Calculated properties

TiV2Ga3 [No. 65] | DFT (PBEsol) | Debye temperature (elastic): 457.4 K